DFT results

rhombohedral ScAs3Se6 [R3m], lattice fixed to that of ScSb3Se6 by r2SCAN+D3(BJ) → average nearest-neighbor distance 2.704 angstrom, average nearest-neighbor distance at the 6-coordinate As site 2.777 angstrom
Heusler MnCo2Sn, +3% (001) biaxial strain, out-of-plane dimension fixed by r2SCAN → average nearest-neighbor distance 2.629 angstrom, minimum distance from Mn to its nearest neighbors 2.629 angstrom, largest Mn–ligand distance in the first coordination shell 2.629 angstrom
tetragonal BaCu2O2 [I41/amd], +1.5% [100]/[001] shear strain by HSE06 → average nearest-neighbor distance 1.993 angstrom, minimum distance from O to its nearest neighbors 1.833 angstrom, largest O–ligand distance in the first coordination shell 1.837 angstrom
AuCuAl2Se4 [I-4], +1.12% shear strain between [100] and [001] by HSE06 → average nearest-neighbor distance 2.432 angstrom, minimum distance from Au to its nearest neighbors 2.592 angstrom, largest Au–ligand distance in the first coordination shell 2.620 angstrom
cubic PdAl2F6 [Fm-3m] by r2SCAN → average nearest-neighbor distance 2.150 angstrom
orthorhombic ordered CsCuClI0.5Br0.5 [Amm2], +4.5% [001] uniaxial strain, lateral dimensions fixed by HSE06 → average nearest-neighbor distance 2.738 angstrom, minimum distance from Cs to its nearest neighbors 3.509 angstrom, largest Cs–ligand distance in the first coordination shell 3.535 angstrom
orthorhombic Al3NPAs [Imm2], -3% (001) biaxial strain, out-of-plane dimension fixed by r2SCAN → average nearest-neighbor distance 2.137 angstrom, minimum distance from N to its nearest neighbors 1.976 angstrom, largest N–ligand distance in the first coordination shell 1.980 angstrom
Hf3ZrC4 [Pmmm], on the lattice of Hf3TaC4 by r2SCAN → average nearest-neighbor distance 2.287 angstrom, average nearest-neighbor distance at the 6-coordinate Zr site 2.302 angstrom
InAlPAs [P3m1], +3% shear strain between [1-100] and [0001] by r2SCAN → average nearest-neighbor distance 2.457 angstrom, minimum distance from In to its nearest neighbors 2.524 angstrom, largest In–ligand distance in the first coordination shell 2.644 angstrom
orthorhombic Bi2O2Se [Immm], lattice fixed to that of Bi2O2S by PBEsol → average nearest-neighbor distance 2.473 angstrom, average nearest-neighbor distance at the 20-coordinate Se site 3.458 angstrom
trigonal YIn2GaN4 [P3m1], lattice fixed to that of ScIn2GaN4 by r2SCAN → average nearest-neighbor distance 2.055 angstrom, average nearest-neighbor distance at the 4-coordinate Y site 2.169 angstrom
tetragonal YAl3N4 [I-42m], lattice fixed to that of YGa3N4 by r2SCAN → average nearest-neighbor distance 1.991 angstrom, average nearest-neighbor distance at the 4-coordinate Al site 1.967 angstrom
hexagonal WC, +3% (11-20) biaxial strain, out-of-plane dimension fixed by r2SCAN → average nearest-neighbor distance 2.238 angstrom, minimum distance from C to its nearest neighbors 2.238 angstrom, largest C–ligand distance in the first coordination shell 2.262 angstrom
tetragonal MgMnNi4Au2N2 [I4/mmm], -3% (100) biaxial strain, out-of-plane dimension fixed by r2SCAN (remark: not the ground state) → average nearest-neighbor distance 2.042 angstrom, minimum distance from N to its nearest neighbors 1.869 angstrom, largest N–ligand distance in the first coordination shell 2.027 angstrom
PdNiAgSn [I-4m2], on the lattice of PdNiCuSn by PBEsol → average nearest-neighbor distance 2.681 angstrom, average nearest-neighbor distance at the 12-coordinate Ag site 2.705 angstrom
KTlPb2Cl6 [R3], +3% biaxial strain in the (10-10) plane, other dimensions held by r2SCAN → average nearest-neighbor distance 2.926 angstrom, minimum distance from K to its nearest neighbors 3.231 angstrom, largest K–ligand distance in the first coordination shell 3.272 angstrom
wurtzite Si0.5Ge0.5, +1.2% [11-20]/[0001] shear strain by HSE06 → average nearest-neighbor distance 2.396 angstrom, minimum distance from Si to its nearest neighbors 2.396 angstrom, largest Si–ligand distance in the first coordination shell 2.416 angstrom
trigonal VMoAs2 [P-3m1], lattice fixed to that of VMoP2 by r2SCAN → average nearest-neighbor distance 2.399 angstrom, average nearest-neighbor distance at the 6-coordinate As site 2.422 angstrom
TaWV2S8 [Pmm2], +2.4% biaxial strain in the (010) plane, other dimensions held by r2SCAN+D3(BJ) → average nearest-neighbor distance 2.408 angstrom, minimum distance from V to its nearest neighbors 2.382 angstrom, largest V–ligand distance in the first coordination shell 2.431 angstrom
cubic NbPtAg4 [F-43m], lattice fixed to that of NbPtCu4 by r2SCAN → average nearest-neighbor distance 2.524 angstrom, average nearest-neighbor distance at the 6-coordinate Ag site 2.389 angstrom
monoclinic Sr2CN2BrI [Cm], lattice fixed to that of Ba2CN2BrI by r2SCAN → average nearest-neighbor distance 2.254 angstrom, average nearest-neighbor distance at the 3-coordinate Sr site 2.728 angstrom
hexagonal HfTe2 [P63mc], +2% (0001) biaxial strain, out-of-plane dimension fixed by r2SCAN+rVV10 → average nearest-neighbor distance 2.899 angstrom, minimum distance from Hf to its nearest neighbors 2.898 angstrom, largest Hf–ligand distance in the first coordination shell 2.902 angstrom
trigonal Ta4Ga2CN [P-3m1], lattice fixed to that of Ta4Al2CN by r2SCAN → average nearest-neighbor distance 2.348 angstrom, average nearest-neighbor distance at the 12-coordinate Ga site 2.919 angstrom
MgZnS2 [I-42d], +3% uniaxial strain along [110], other dimensions held by HSE06 → average nearest-neighbor distance 2.396 angstrom, minimum distance from S to its nearest neighbors 2.374 angstrom, largest S–ligand distance in the first coordination shell 2.480 angstrom